Simulation summary

Hf-Pt compound Hf$_{5}$Pt$_{3}$ in P$\bar{4}$m2, +3% strain along [001], no Poisson relaxation by PET-MAD-S 1.6 (machine-learned potential) (remark: without LO-TO splitting) -> highest Γ-point phonon frequency 222 1/cm
La-Zn-Au-Ag compound LaZnAuAg in R3m by DFT-PBEsol (remark: without LO-TO splitting) -> highest Γ-point phonon frequency 160 1/cm
MgPd5 in Cmmm, +2.4% biaxial strain in the (001) plane by EAM (force field) -> cell volume per atom 15.7 A^3/atom
sodium calcium lanthanum hydride (NaCaLaH$_{6}$) in P3 by DFT-r2SCAN -> crystallographic density D$_{x}$ 3.031 g/cm3, average nearest-neighbor distance 2.331 Å, cell parameter a 5.929 Å, c-axis length 3.744 Å, avg. NN distance at the H site (12 neighbors) 2.651 Å
Ta-W compound Ta$_{3}$W in Fm$\bar{3}$m, with the lattice vectors of V$_{3}$W by SOGGA (remark: without LO-TO splitting) -> highest Γ-point phonon frequency 267 1/cm
Ta3NbNi4Ga4 in P-43m by PBE0-1/3 -> calculated energy band gap 1.14 eV
cesium potassium bismuth fluoride (CsK$_{2}$BiF$_{6}$) in R3, 3 GPa by CAM-B3LYP -> calculated smallest direct gap 9.230 eV
titanium selenide (TiSe$_{3}$) in P2$_{1}$/m by vdW-DF3-opt2 -> D(E) averaged from about 0.4 eV below to about 0.4 eV above E$_{F}$ 0.202 states/eV per atom